{"compound": "(0 0 1) Sn7Te8 surface", "space_group": "P4/mmm", "method": "r2SCAN+rVV10", "surface energy σ [J/m^2]": 0.3}
{"compound": "Mg2NiCuZn2", "space_group": "C2/m", "method": "HSE06", "magnetization M [μB per atom]": 0.0}
{"compound": "YbO", "space_group": "Fm-3m", "method": "r2SCAN", "shear modulus of elasticity [GPa]": 96, "Young's modulus [GPa]": 231}
{"compound": "ordered LiMg6In0.5Ga0.5S8", "space_group": "P4/mmm", "system": "start: r²SCAN", "method": "GW (G0W0 from r2SCAN)", "calculated band gap Eg [eV]": 3.4}
{"compound": "Ti4CuAl11", "space_group": "I4/mmm", "method": "r2SCAN", "volume per atom [Å³ per atom]": 15}
{"compound": "(11-22) C40 niobium disilicide surface", "space_group": "P6_222", "method": "r2SCAN", "workfunction [eV]": 4.5, "experimental value": "NbSi2 (P6222): work function = 4.34 eV"}
{"compound": "(0 0 1) Hg2SnS4 surface", "space_group": "I-4", "method": "r2SCAN+rVV10", "remark": "may be polar", "surface energy σ [J/m^2]": 0.8}
{"compound": "(0001) MgHfGe3O9 surface", "space_group": "R-3", "method": "r2SCAN", "surface energy σ [J/m^2]": 1.0}